Computed values

CsCu2Cl3 (Cmcm), -0.8% biaxial strain in the (001) plane by GGA-PBEsol -> electron effective mass 0.39 m₀